Relaxed structures from a DFT study of interstitial H in amorphous Ga-Sn oxide (Ga:Sn = 1:1)

They can include metastable forms and reference structures, such as a clean host or a free molecule. Learned potentials proposed many of the starting structures, and made any amorphous part.

A periodic cell (Ga28HO98Sn28, charge +1), relaxed in r2SCAN:
155
Lattice="12.3987 0 0 0 12.3987 0 0 0 12.3987" pbc="T T T"
Sn 8.49 8.671 -0.001
O 0.522 10.909 0.171
O 11.972 6.066 0.33
Sn 3.695 10.108 0.288
O 9.339 4.839 0.36
Ga 11.277 10.072 0.384
Ga 3.058 4.515 0.554
Sn 6.207 0.711 0.665
O 1.332 3.826 0.673
H 11.422 6.789 0.725
Sn 1.359 7.478 0.735
Sn 9.351 2.695 0.88
O 11.307 3.159 0.87
O 9.626 0.655 0.973
O 7.375 2.422 1.044
Ga 1.386 12.29 0.953
O 12.049 8.526 1.324
O 7.114 5.107 1.445
Ga 5.828 8.1 1.351
O 2.429 8.956 1.511
O 7.251 9.347 1.564
O 2.944 11.539 1.601
O 5.01 1.949 1.74
O 4.469 4.553 1.713
Ga 6.122 3.534 1.861
Sn 12.388 4.661 1.927
O 9.071 7.599 1.885
O 0.41 1.021 1.952
O 4.792 9.698 2.175
O 10.719 10.613 2.15
O 7.195 12.219 2.157
O 1.485 6.085 2.298
Sn 8.907 5.621 2.379
Ga 9.304 11.906 2.455
O 9.266 3.641 2.855
O 10.98 5.809 2.87
O 5.537 7.081 2.862
Sn 6.427 10.634 3.073
Ga 3.948 2.025 3.194
O 2.574 3.228 3.246
Sn 11.886 9.355 3.167
Ga 4.821 5.409 3.28
Sn 3.053 10.408 3.297
Sn 1.135 1.889 3.533
O 12.184 3.43 3.546
O 9.941 0.784 3.588
Sn 8.545 8.564 3.582
O 0.887 10.736 3.621
O 6.089 4.062 3.72
O 8.486 10.625 3.66
O 2.813 0.65 3.821
Ga 2.071 6.813 3.99
O 0.465 7.841 3.997
O 4.837 11.349 4.061
O 8.309 6.562 4.188
Ga 10.478 3.511 4.307
O 10.431 8.446 4.316
O 3.018 8.607 4.328
O 6.691 8.966 4.296
O 3.74 6.201 4.48
O 5.126 1.748 4.577
Ga 5.194 7.804 4.66
Sn 11.501 6.579 4.808
Ga 6.58 2.927 5.143
O 1.023 5.77 5.229
O 0.484 1.128 5.262
O 7.733 1.427 5.428
O 10.404 5.042 5.389
O 2.738 11.052 5.409
Sn 4.126 0.245 5.5
Sn 9.684 0.496 5.472
Sn 0.625 11.492 5.557
O 10.292 2.415 5.809
O 7.92 4.185 5.939
Ga 7.693 5.995 5.884
O 5.923 6.537 5.939
O 11.053 11.451 5.87
O 4.791 9.024 6.109
O 0.738 9.542 6.189
Sn 2.769 9.153 6.365
O 3.118 1.665 6.648
Ga 1.779 5.151 6.77
O 11.426 7.237 6.751
O 5.86 2.627 6.874
O 3.561 4.752 6.946
O 5.566 11.979 6.867
Ga 1.175 1.608 6.983
Ga 9.327 3.503 6.991
O 0.995 3.449 7.105
O 8.706 12.168 7.09
O 2.779 7.28 7.202
Sn 7.064 1.028 7.307
O 1.369 12.18 7.344
Ga 4.162 3.05 7.38
O 8.561 6.775 7.431
Ga 11.958 8.89 7.424
O 7.702 9.709 7.633
Sn 4.693 6.42 7.687
Sn 5.591 9.992 7.703
Ga 10.316 6.259 7.876
O 3.431 10.166 7.998
O 10.562 4.438 8.05
O 8.45 2.437 8.193
Ga 9.17 10.761 8.177
O 11.996 1.651 8.301
O 10.44 9.418 8.279
O 5.844 7.983 8.413
O 0.979 5.523 8.512
O 5.703 5.063 8.622
Ga 7.689 8.056 8.582
O 0.845 8.868 8.746
Sn 12.349 3.649 8.845
Ga 2.397 11.464 8.823
O 4.135 2.88 9.178
O 6.714 0.996 9.255
Sn 1.649 7.208 9.337
Ga 11.764 0.258 9.505
O 11.024 6.861 9.498
O 3.597 0.221 9.604
O 3.552 6.814 9.62
O 5.905 10.485 9.556
O 9.948 11.901 9.554
O 0.772 11.497 9.707
Ga 7.811 2.435 9.939
O 1.3 2.705 10.127
Ga 5.086 4.201 10.144
Ga 10.399 8.559 10.083
O 8.511 8.732 10.118
O 8.647 5.623 10.295
Sn 5.54 12.156 10.395
Sn 3.19 1.916 10.694
O 11.604 4.088 10.68
O 6.759 3.61 10.842
O 11.486 9.723 10.933
Ga 0.926 9.998 10.862
O 2.766 10.213 10.939
O 11.483 0.879 11.241
O 9.129 2.139 11.21
Sn 10.442 5.679 11.156
O 1.17 7.967 11.173
O 5.41 5.651 11.346
Ga 4.191 6.965 11.326
Sn 9.405 0.066 11.451
O 5.06 1.398 11.468
O 3.677 3.702 11.464
O 7.398 12.393 11.545
Sn 7.344 5.38 11.778
O 10.112 7.614 11.831
Sn 0.239 2.459 11.891
O 1.895 1.205 12.11
O 4.727 8.413 12.261
O 9.423 10.483 12.316
O 5.197 11.377 12.313
O 2.825 6.273 12.397
O 7.073 7.322 12.375

A periodic cell (Ga28HO98Sn28, charge +1), relaxed in HSE06:
155
Lattice="12.3987 0 0 0 12.3987 0 0 0 12.3987" pbc="T T T"
O 2.832 6.267 0.016
O 0.5 10.927 0.159
O 11.965 6.065 0.327
Sn 3.696 10.098 0.3
O 9.346 4.828 0.368
Ga 11.275 10.06 0.38
Ga 3.06 4.507 0.556
Sn 6.21 0.705 0.663
O 1.327 3.832 0.678
H 11.427 6.794 0.715
Sn 1.366 7.474 0.735
Sn 9.356 2.688 0.877
O 11.31 3.153 0.861
Ga 1.381 12.292 0.945
O 9.618 0.647 0.972
O 7.387 2.41 1.05
Ga 5.833 8.088 1.339
O 12.062 8.524 1.324
O 7.129 5.089 1.44
O 2.429 8.945 1.503
O 7.233 9.345 1.52
O 2.921 11.515 1.607
O 5.031 1.937 1.749
O 4.475 4.538 1.713
Ga 6.134 3.522 1.867
Sn 12.38 4.666 1.917
O 9.041 7.586 1.886
O 0.43 1.009 1.976
O 10.723 10.599 2.144
O 7.181 12.194 2.143
O 4.782 9.696 2.175
O 1.462 6.096 2.3
Sn 8.914 5.613 2.371
Ga 9.301 11.886 2.453
O 9.286 3.644 2.848
O 10.979 5.802 2.869
O 5.545 7.077 2.851
Sn 6.421 10.612 3.051
Ga 3.967 2.019 3.199
O 2.591 3.214 3.25
Sn 11.892 9.352 3.157
Ga 4.83 5.41 3.267
Sn 3.059 10.418 3.308
Sn 1.155 1.892 3.531
O 12.197 3.431 3.529
O 9.907 0.749 3.602
Sn 8.545 8.543 3.578
O 8.472 10.585 3.617
O 0.88 10.719 3.646
O 6.083 4.052 3.723
O 2.832 0.651 3.821
Ga 2.065 6.822 3.99
O 0.458 7.848 4.005
O 4.845 11.339 4.057
O 8.313 6.553 4.185
Ga 10.498 3.533 4.302
O 10.432 8.44 4.289
O 3.007 8.627 4.333
O 6.692 8.95 4.267
O 3.746 6.225 4.449
O 5.138 1.739 4.583
Ga 5.193 7.802 4.656
Sn 11.505 6.59 4.806
Ga 6.583 2.928 5.153
O 1.026 5.794 5.245
O 0.515 1.133 5.255
O 10.421 5.057 5.378
O 2.743 11.064 5.405
Sn 4.135 0.244 5.492
Sn 9.689 0.513 5.485
O 7.742 1.442 5.454
Sn 0.63 11.498 5.563
O 10.289 2.428 5.797
O 7.921 4.195 5.949
Ga 7.688 6.001 5.885
O 5.918 6.543 5.941
O 11.068 11.493 5.885
O 4.798 9.046 6.099
O 0.755 9.562 6.221
Sn 2.78 9.166 6.361
O 3.133 1.665 6.643
O 11.406 7.251 6.742
Ga 1.779 5.152 6.777
O 5.859 2.625 6.878
O 3.558 4.759 6.945
O 5.57 11.985 6.859
Ga 1.19 1.618 6.976
Ga 9.321 3.496 6.995
O 1.003 3.454 7.124
O 8.713 12.183 7.095
O 2.814 7.301 7.199
Sn 7.06 1.03 7.313
O 1.375 12.195 7.338
Ga 4.163 3.057 7.384
O 8.555 6.784 7.43
Ga 11.965 8.885 7.434
Sn 4.689 6.434 7.684
O 7.698 9.735 7.653
Sn 5.586 10.003 7.697
Ga 10.31 6.259 7.87
O 10.568 4.438 8.034
O 3.429 10.187 7.984
O 8.441 2.437 8.198
Ga 9.182 10.775 8.177
O 12.016 1.662 8.318
O 10.446 9.429 8.283
O 5.845 7.996 8.389
O 0.983 5.533 8.516
O 5.673 5.074 8.621
Ga 7.685 8.074 8.572
Sn 12.35 3.653 8.849
O 0.843 8.836 8.754
Ga 2.392 11.479 8.812
O 4.125 2.882 9.183
O 6.709 0.989 9.255
Sn 1.654 7.2 9.354
Ga 11.769 0.269 9.519
O 10.994 6.852 9.499
O 5.873 10.504 9.543
O 3.58 0.224 9.628
O 3.55 6.825 9.628
O 9.953 11.903 9.573
O 0.764 11.483 9.69
Ga 7.803 2.427 9.944
O 1.302 2.733 10.139
Ga 5.084 4.2 10.143
Ga 10.393 8.553 10.084
O 8.508 8.712 10.12
O 8.644 5.601 10.32
Sn 5.527 12.16 10.401
Sn 3.188 1.922 10.701
O 11.595 4.1 10.67
O 6.757 3.613 10.835
O 11.498 9.687 10.941
Ga 0.926 10.003 10.868
O 2.758 10.209 10.969
O 11.482 0.906 11.24
O 9.113 2.121 11.219
Sn 10.432 5.678 11.163
O 1.182 7.947 11.18
O 5.411 5.645 11.345
Ga 4.189 6.956 11.333
Sn 9.393 0.06 11.458
O 5.056 1.394 11.472
O 3.676 3.698 11.467
O 7.389 12.386 11.546
Sn 7.337 5.371 11.783
O 10.097 7.605 11.837
Sn 0.239 2.475 11.882
O 1.883 1.218 12.107
O 4.722 8.405 12.266
O 9.426 10.467 12.298
O 5.174 11.389 12.313
O 7.077 7.308 12.368
Sn 8.481 8.662 12.387

A periodic cell (Ga28HO98Sn28, charge +1), relaxed in r2SCAN:
155
Lattice="12.3987 0 0 0 12.3987 0 0 0 12.3987" pbc="T T T"
O 12.164 5.931 0.244
O 0.503 10.888 0.214
Sn 3.654 10.067 0.286
O 9.332 4.861 0.411
Ga 11.254 10.039 0.416
Ga 3.053 4.507 0.52
Sn 6.194 0.692 0.667
O 1.413 3.661 0.721
Sn 1.229 7.415 0.707
O 11.308 3.134 0.836
Sn 9.341 2.71 0.859
O 9.613 0.671 0.982
O 7.366 2.412 1.048
Ga 1.377 12.286 0.963
Ga 5.812 8.081 1.334
O 7.054 5.094 1.39
O 11.966 8.499 1.403
O 2.367 8.893 1.456
O 7.191 9.374 1.504
O 2.925 11.506 1.603
O 4.98 1.936 1.726
O 4.438 4.537 1.713
Ga 6.084 3.519 1.822
Sn 0.031 4.636 1.81
O 8.998 7.598 1.937
O 0.424 1.021 1.979
H 11.084 6.783 2.148
O 4.75 9.66 2.181
O 10.716 10.644 2.181
O 7.179 12.219 2.169
O 1.48 6.053 2.313
Sn 8.755 5.619 2.393
Ga 9.291 11.921 2.46
O 10.979 5.979 2.711
O 9.287 3.691 2.845
O 5.566 7.059 2.854
Sn 6.407 10.612 3.046
Ga 3.958 2.031 3.211
Sn 11.883 9.401 3.21
Ga 4.815 5.399 3.267
Sn 3.047 10.402 3.304
O 2.606 3.253 3.355
Sn 1.15 1.925 3.537
O 12.181 3.49 3.482
O 9.918 0.812 3.59
Sn 8.544 8.562 3.65
O 8.467 10.614 3.647
O 0.893 10.759 3.634
O 6.104 4.058 3.696
O 2.818 0.651 3.818
Ga 2.074 6.812 3.973
O 0.45 7.837 3.986
O 4.832 11.336 4.051
O 8.276 6.56 4.228
Ga 10.493 3.485 4.279
O 2.977 8.606 4.328
O 6.673 8.961 4.291
O 10.435 8.452 4.362
O 3.756 6.218 4.47
O 5.154 1.731 4.572
Ga 5.19 7.782 4.663
Sn 11.549 6.631 4.919
Ga 6.59 2.928 5.13
O 10.426 5.078 5.235
O 0.49 1.156 5.263
O 1.045 5.808 5.27
O 7.753 1.444 5.435
O 2.739 11.049 5.417
Sn 4.128 0.239 5.492
Sn 9.693 0.509 5.477
Sn 0.638 11.514 5.567
O 10.312 2.435 5.803
O 11.061 11.463 5.849
O 7.945 4.194 5.938
Ga 7.682 5.997 5.937
O 5.919 6.538 5.963
O 4.773 9.017 6.097
O 0.711 9.544 6.176
Sn 2.748 9.142 6.371
O 3.129 1.666 6.639
Ga 1.802 5.166 6.803
O 11.399 7.239 6.838
O 5.877 2.64 6.867
O 5.57 11.98 6.854
Ga 1.188 1.62 6.991
Ga 9.329 3.497 6.996
O 3.578 4.75 6.954
O 1.006 3.459 7.113
O 8.708 12.165 7.08
O 2.78 7.266 7.189
Sn 7.064 1.025 7.303
Ga 4.173 3.044 7.373
O 1.376 12.19 7.352
O 8.551 6.78 7.484
Ga 11.954 8.916 7.455
O 7.695 9.713 7.618
Sn 4.681 6.43 7.707
Sn 5.574 9.996 7.688
O 10.581 4.463 7.986
Ga 10.286 6.278 8.016
O 3.431 10.167 7.992
O 8.466 2.424 8.189
Ga 9.154 10.765 8.188
O 11.986 1.655 8.295
O 10.43 9.428 8.303
O 5.828 8 8.418
O 0.982 5.523 8.53
O 5.723 5.087 8.626
Ga 7.667 8.086 8.597
O 0.885 8.888 8.719
Sn 12.341 3.653 8.844
Ga 2.396 11.445 8.852
O 4.168 2.866 9.17
O 6.724 0.982 9.253
Sn 1.61 7.212 9.369
Ga 11.745 0.254 9.492
O 5.919 10.486 9.538
O 3.61 0.217 9.59
O 3.526 6.82 9.62
O 11.098 6.893 9.574
O 9.922 11.911 9.552
O 0.754 11.496 9.699
Ga 7.823 2.414 9.932
O 1.324 2.701 10.103
Ga 5.104 4.198 10.134
Ga 10.394 8.575 10.123
O 8.5 8.751 10.128
O 8.803 5.649 10.343
Sn 5.539 12.141 10.4
Sn 3.2 1.906 10.685
O 11.572 4.037 10.665
O 6.799 3.633 10.805
O 11.463 9.773 10.945
Ga 0.907 10.028 10.893
O 2.75 10.242 10.924
O 11.472 0.857 11.235
O 9.122 2.123 11.213
O 1.135 8.01 11.168
O 5.428 5.654 11.331
Sn 10.579 5.743 11.322
Ga 4.166 6.935 11.332
O 3.707 3.692 11.448
Sn 9.404 0.056 11.466
O 5.076 1.397 11.46
O 7.39 12.368 11.554
Sn 7.388 5.4 11.72
Sn 0.24 2.437 11.847
O 10.116 7.692 11.884
O 1.876 1.144 12.059
O 4.719 8.394 12.243
O 5.157 11.367 12.316
O 2.777 6.251 12.367
O 7.084 7.313 12.369
Sn 8.46 8.702 12.395
O 9.412 10.503 12.352

A periodic cell (Ga28HO98Sn28, charge +1), relaxed in HSE06:
155
Lattice="12.3987 0 0 0 12.3987 0 0 0 12.3987" pbc="T T T"
O 12.151 5.929 0.244
O 0.483 10.904 0.198
Sn 3.651 10.05 0.301
O 9.339 4.845 0.42
Ga 11.253 10.028 0.408
Ga 3.057 4.496 0.523
Sn 6.196 0.685 0.665
O 1.404 3.672 0.716
Sn 1.229 7.403 0.697
O 11.31 3.127 0.829
Sn 9.347 2.702 0.858
O 9.606 0.662 0.981
Ga 1.372 12.286 0.951
O 7.378 2.401 1.056
Ga 5.82 8.068 1.323
O 7.071 5.077 1.392
O 11.978 8.5 1.396
O 2.363 8.87 1.433
O 7.176 9.37 1.466
O 2.898 11.477 1.61
O 5.004 1.925 1.738
O 4.446 4.524 1.713
Ga 6.098 3.507 1.833
Sn 0.024 4.638 1.803
O 8.975 7.585 1.939
O 0.443 1.007 1.998
H 11.084 6.773 2.134
O 4.74 9.661 2.187
O 10.719 10.631 2.171
O 7.164 12.193 2.155
O 1.458 6.061 2.313
Sn 8.768 5.612 2.386
Ga 9.289 11.9 2.458
O 10.977 5.977 2.698
O 9.305 3.696 2.844
O 5.579 7.056 2.844
Sn 6.403 10.591 3.027
Ga 3.975 2.022 3.215
Sn 11.891 9.398 3.191
O 2.618 3.233 3.348
Ga 4.825 5.403 3.254
Sn 3.058 10.428 3.326
Sn 1.167 1.921 3.531
O 12.193 3.486 3.466
O 9.885 0.776 3.605
Sn 8.548 8.542 3.644
O 8.456 10.575 3.605
O 6.096 4.049 3.702
O 0.884 10.746 3.661
O 2.838 0.647 3.816
Ga 2.071 6.827 3.965
O 0.445 7.846 3.989
O 4.846 11.332 4.054
O 8.283 6.551 4.226
Ga 10.514 3.51 4.279
O 10.44 8.452 4.335
O 2.96 8.634 4.331
O 6.679 8.946 4.268
O 3.762 6.249 4.436
O 5.161 1.727 4.581
Ga 5.197 7.78 4.661
Sn 11.557 6.651 4.923
Ga 6.592 2.93 5.143
O 10.453 5.098 5.224
O 0.52 1.16 5.255
O 1.052 5.839 5.284
O 2.744 11.066 5.416
Sn 4.137 0.243 5.489
Sn 9.693 0.526 5.49
O 7.758 1.459 5.462
Sn 0.638 11.52 5.574
O 10.305 2.447 5.791
Ga 7.679 6.003 5.937
O 11.073 11.509 5.874
O 7.947 4.204 5.951
O 5.917 6.543 5.965
O 4.78 9.039 6.086
O 0.727 9.565 6.207
Sn 2.759 9.155 6.365
O 3.141 1.668 6.636
Ga 1.801 5.168 6.806
O 11.383 7.256 6.832
O 5.874 2.637 6.872
O 5.572 11.986 6.85
Ga 1.2 1.631 6.983
Ga 9.322 3.489 7.004
O 3.574 4.758 6.953
O 1.009 3.466 7.128
O 8.71 12.18 7.085
O 2.813 7.289 7.188
Sn 7.058 1.028 7.311
O 1.38 12.206 7.346
Ga 4.173 3.053 7.379
O 8.547 6.789 7.484
Ga 11.96 8.916 7.469
O 7.691 9.74 7.641
Sn 4.678 6.442 7.704
Sn 5.569 10.006 7.683
O 10.583 4.463 7.976
Ga 10.283 6.277 8.006
O 3.428 10.186 7.976
O 8.453 2.423 8.197
Ga 9.166 10.78 8.188
O 12.006 1.666 8.312
O 10.433 9.438 8.307
O 5.829 8.011 8.392
O 0.985 5.534 8.531
O 5.693 5.095 8.626
Ga 7.664 8.103 8.588
O 0.886 8.861 8.725
Sn 12.344 3.658 8.848
Ga 2.391 11.461 8.837
O 4.156 2.869 9.175
O 6.717 0.973 9.256
Sn 1.622 7.207 9.378
Ga 11.751 0.265 9.506
O 5.883 10.501 9.528
O 3.593 0.218 9.614
O 3.528 6.829 9.626
O 11.063 6.884 9.575
O 9.929 11.913 9.57
O 0.748 11.484 9.684
Ga 7.812 2.404 9.94
O 1.326 2.724 10.115
Ga 5.102 4.197 10.135
Ga 10.386 8.567 10.125
O 8.495 8.732 10.132
O 8.795 5.629 10.373
Sn 5.524 12.14 10.41
Sn 3.197 1.911 10.691
O 11.571 4.05 10.656
O 6.797 3.636 10.8
O 11.476 9.738 10.948
Ga 0.91 10.027 10.895
O 2.743 10.234 10.953
O 11.471 0.882 11.233
O 9.106 2.106 11.223
O 1.143 7.986 11.164
O 5.43 5.649 11.331
Sn 10.567 5.74 11.326
Ga 4.163 6.925 11.34
Sn 9.393 0.051 11.472
O 5.07 1.388 11.467
O 3.709 3.684 11.452
O 7.382 12.363 11.555
Sn 7.381 5.389 11.73
Sn 0.239 2.452 11.838
O 10.101 7.683 11.888
O 1.868 1.161 12.059
O 4.715 8.383 12.252
O 9.414 10.488 12.329
O 5.134 11.375 12.319
O 2.78 6.237 12.375
O 7.09 7.299 12.367
Sn 8.451 8.694 12.381

A periodic cell (Ga28HO98Sn28, charge -1), relaxed in r2SCAN:
155
Lattice="12.3987 0 0 0 12.3987 0 0 0 12.3987" pbc="T T T"
O 9.523 10.557 0.008
O 12.126 6.024 0.242
O 0.624 11.077 0.173
O 7.463 7.401 0.274
Sn 3.752 10.047 0.297
Ga 3.002 4.627 0.41
O 9.291 4.877 0.369
Ga 11.375 10.334 0.463
Sn 6.266 0.658 0.595
Sn 1.142 7.505 0.681
Sn 9.283 2.782 0.761
O 11.296 3.179 0.787
O 1.401 3.762 0.768
Sn 8.909 8.732 0.822
O 9.601 0.766 0.934
O 7.289 2.401 0.962
Ga 1.572 12.386 0.975
O 6.853 5.027 1.214
Ga 5.973 8.204 1.228
O 11.989 8.738 1.338
O 2.397 8.907 1.422
O 7.233 9.569 1.54
O 4.908 1.873 1.59
O 3.036 11.49 1.615
Ga 5.92 3.543 1.669
O 4.261 4.574 1.719
Sn 12.306 4.708 1.83
O 0.594 1.163 1.907
O 4.786 9.576 2.161
O 10.748 10.926 2.244
O 7.243 12.21 2.178
O 1.432 6.135 2.273
H 6.036 6.159 2.341
Ga 9.282 12.091 2.45
Sn 8.775 5.498 2.601
O 9.26 3.422 2.745
O 5.721 7.035 2.663
O 9.555 8.529 2.75
O 10.924 5.721 2.872
Sn 6.439 10.602 3.125
Ga 4.118 1.821 3.183
Sn 11.497 9.314 3.266
Sn 2.905 10.249 3.25
Sn 1.255 2.001 3.538
O 12.222 3.387 3.464
O 0.764 10.677 3.511
O 9.989 0.921 3.637
O 2.907 3.238 3.644
Ga 4.085 4.703 3.55
O 2.8 0.661 3.741
O 5.818 3.87 3.662
Ga 1.841 6.891 3.964
O 0.007 7.684 4.023
O 4.764 11.252 3.988
Ga 10.454 2.886 4.115
O 8.418 10.974 4.155
O 3.7 6.299 4.26
O 2.644 8.556 4.329
O 6.656 8.905 4.254
O 5.251 1.49 4.542
Ga 5.224 7.579 4.54
Sn 8.606 8.958 4.82
Sn 11.332 6.18 4.869
O 8.904 6.949 4.981
Ga 6.578 2.844 5.093
O 0.561 1.173 5.201
O 0.991 5.684 5.191
O 10.564 9.21 5.158
O 10.397 4.501 5.272
O 2.694 10.994 5.325
O 7.727 1.316 5.427
Sn 0.603 11.513 5.419
Sn 4.083 0.123 5.47
Sn 9.524 0.24 5.461
O 7.885 4.12 5.822
O 10.294 2.106 5.85
O 5.982 6.457 5.873
Ga 7.759 5.929 6.018
O 4.621 8.843 5.955
O 0.667 9.571 5.953
O 11.12 11.633 6.027
Sn 2.561 9.027 6.445
O 3.146 1.59 6.612
O 3.624 4.651 6.735
O 11.293 7.005 6.749
O 5.576 11.908 6.737
O 5.858 2.552 6.816
Ga 9.469 3.463 6.79
Ga 1.843 5.176 6.754
Ga 11.656 8.858 6.849
O 2.828 7.051 6.946
O 7.754 9.342 6.864
Ga 1.174 1.59 6.959
O 1.07 3.438 7.114
O 8.58 11.951 7.19
O 1.4 12.15 7.249
Sn 7.08 0.978 7.311
Ga 4.169 2.992 7.323
Sn 5.583 9.923 7.412
Sn 4.673 6.427 7.569
O 8.512 6.537 7.684
O 3.491 10.158 7.894
O 10.615 4.393 8.026
O 8.483 2.467 8.069
Ga 10.3 6.203 8.135
O 1.036 8.689 8.145
O 10.69 9.526 8.214
O 12.108 1.64 8.337
O 5.848 8.029 8.308
Ga 7.709 8.078 8.323
Ga 9.204 10.629 8.338
O 5.702 5.101 8.498
O 1.023 5.49 8.51
Ga 2.456 11.496 8.689
Sn 0 3.651 8.853
O 4.175 2.947 9.133
O 6.269 10.665 9.119
O 6.711 1.094 9.238
Sn 1.471 7.239 9.337
O 3.684 0.204 9.523
Ga 11.816 0.221 9.492
O 3.45 6.94 9.507
O 8.638 9.147 9.533
O 11.167 6.975 9.608
O 10.008 11.928 9.564
O 0.878 11.502 9.652
Ga 7.871 2.533 9.815
Ga 5.17 4.299 10.078
Ga 10.431 8.71 10.122
O 1.401 2.781 10.155
O 8.836 5.779 10.329
Sn 5.631 12.09 10.29
Sn 3.303 1.945 10.654
O 6.864 3.76 10.71
O 11.628 4.112 10.666
O 11.532 9.905 10.949
Ga 0.992 10.144 10.937
O 2.84 10.198 10.951
O 9.121 2.144 11.129
O 5.524 5.882 11.142
O 1.068 8.116 11.096
O 11.548 0.892 11.226
Ga 4.136 7.04 11.206
Sn 10.579 5.805 11.336
Sn 9.45 0.087 11.437
O 5.142 1.354 11.383
O 3.833 3.763 11.442
O 7.447 12.313 11.484
Sn 7.431 5.534 11.74
O 10.037 7.802 11.834
Sn 0.297 2.481 11.883
O 2.015 1.23 12.054
O 4.851 8.422 12.146
O 2.723 6.363 12.242
O 5.235 11.333 12.214

A periodic cell (Ga28HO98Sn28, charge -1), relaxed in HSE06:
155
Lattice="12.3987 0 0 0 12.3987 0 0 0 12.3987" pbc="T T T"
O 0.609 11.069 0.128
O 12.11 6.019 0.243
O 7.462 7.379 0.285
Sn 3.744 10.035 0.312
Ga 3.019 4.61 0.412
O 9.306 4.849 0.377
Ga 11.375 10.305 0.41
Sn 6.259 0.668 0.582
Sn 1.149 7.487 0.666
Sn 9.295 2.765 0.774
O 11.311 3.173 0.785
O 1.401 3.776 0.761
Sn 8.881 8.734 0.787
Ga 1.547 12.377 0.942
O 9.58 0.747 0.959
O 7.301 2.394 0.968
O 6.865 5.008 1.233
Ga 5.969 8.186 1.238
O 11.999 8.728 1.304
O 2.385 8.884 1.428
O 7.214 9.562 1.517
O 4.925 1.867 1.609
O 2.981 11.457 1.625
Ga 5.934 3.529 1.69
O 4.266 4.547 1.727
Sn 12.311 4.7 1.818
O 0.62 1.145 1.931
O 4.762 9.578 2.143
O 10.711 10.893 2.196
O 7.194 12.202 2.152
H 6.053 6.149 2.33
O 1.403 6.152 2.281
Ga 9.246 12.056 2.483
Sn 8.798 5.492 2.609
O 9.291 3.402 2.746
O 5.7 7.006 2.652
O 9.537 8.495 2.686
O 10.958 5.697 2.885
Sn 6.388 10.603 3.084
Ga 4.141 1.826 3.206
Sn 11.463 9.298 3.199
Sn 2.871 10.243 3.266
O 12.248 3.374 3.462
Ga 4.081 4.701 3.548
Sn 1.272 1.978 3.55
O 0.722 10.634 3.564
O 9.966 0.875 3.671
O 2.911 3.228 3.65
O 5.803 3.845 3.682
O 2.823 0.666 3.758
Ga 1.839 6.923 3.956
O 12.372 7.712 4.04
O 4.725 11.224 3.99
Ga 10.48 2.911 4.115
O 8.328 10.917 4.061
O 3.684 6.301 4.246
O 6.565 8.896 4.203
O 2.622 8.572 4.367
O 5.269 1.462 4.558
Ga 5.185 7.573 4.556
Sn 8.502 8.947 4.744
Sn 11.4 6.142 4.856
O 8.804 6.981 4.956
O 10.46 9.276 5.045
Ga 6.581 2.835 5.115
O 0.576 1.151 5.209
O 1.014 5.709 5.203
O 10.39 4.525 5.26
O 2.666 10.997 5.332
Sn 4.081 0.106 5.472
Sn 9.566 0.291 5.517
O 7.76 1.327 5.465
Sn 0.611 11.486 5.457
O 7.886 4.132 5.841
O 10.323 2.14 5.851
O 5.949 6.45 5.889
Ga 7.73 5.943 6.026
O 4.595 8.824 5.988
O 11.121 11.612 6.039
O 0.643 9.555 6.074
Sn 2.562 9.045 6.529
O 3.157 1.579 6.617
Ga 11.427 8.945 6.627
O 11.252 7.06 6.682
O 5.613 11.913 6.697
O 5.864 2.538 6.828
Ga 9.459 3.473 6.804
O 3.636 4.651 6.755
Ga 1.87 5.195 6.771
O 7.672 9.326 6.776
Ga 1.182 1.599 6.962
O 2.833 7.048 6.996
O 1.09 3.457 7.136
O 8.605 11.948 7.201
Sn 7.075 0.961 7.319
Ga 4.175 2.988 7.331
O 1.388 12.164 7.269
Sn 5.603 9.936 7.387
Sn 4.693 6.434 7.598
O 8.517 6.566 7.674
O 3.568 10.284 7.829
O 10.635 4.419 7.996
O 8.494 2.455 8.076
Ga 10.311 6.229 8.088
O 10.706 9.537 8.158
O 5.857 8.043 8.306
Ga 7.714 8.123 8.272
O 12.125 1.673 8.356
O 1.376 8.884 8.351
Ga 9.288 10.695 8.389
O 5.707 5.095 8.506
O 1.012 5.552 8.502
Ga 2.458 11.497 8.697
Sn 0.013 3.683 8.854
O 4.178 2.939 9.14
O 6.259 10.688 9.1
O 6.724 1.075 9.24
Sn 1.593 7.263 9.327
Ga 11.856 0.273 9.538
O 3.525 6.861 9.538
O 8.661 9.183 9.478
O 3.678 0.206 9.556
O 11.112 6.971 9.588
O 10.05 11.961 9.605
O 0.904 11.551 9.691
Ga 7.876 2.515 9.822
Ga 5.187 4.286 10.081
Ga 10.422 8.683 10.108
O 1.407 2.813 10.161
Sn 5.621 12.083 10.294
O 8.824 5.755 10.365
Sn 3.308 1.946 10.659
O 6.876 3.744 10.71
O 11.627 4.129 10.652
O 11.553 9.859 10.904
Ga 1.006 10.106 10.885
O 2.844 10.164 10.971
O 9.116 2.121 11.149
O 1.082 8.061 11.089
O 5.547 5.847 11.174
Ga 4.173 7.009 11.245
O 11.557 0.936 11.254
Sn 10.57 5.805 11.329
O 5.146 1.353 11.381
O 3.836 3.752 11.438
Sn 9.434 0.086 11.466
O 7.438 12.305 11.489
Sn 7.441 5.504 11.768
O 10.018 7.801 11.818
Sn 0.306 2.511 11.871
O 2.009 1.254 12.055
O 4.85 8.415 12.161
O 5.202 11.349 12.21
O 2.747 6.349 12.268
O 9.531 10.532 12.339
